Simulation summary

r2SCAN+rVV10 predicts that NaBeBO<sub>3</sub> (#176) has a density of 2.54 g/cm³, an energy above competing phases of 36 meV/atom and a cohesive energy of 5.93 eV/atom. r2SCAN meta-GGA predicts that BaAg<sub>2</sub>TiS<sub>4</sub> (#121) has a magnetic moment of 0.00 μB per atom.